First-principles data

Hf2V2CN3 in Cmmm, no. 65
functional: HISS
calculated bandgap energy: 0.00 eV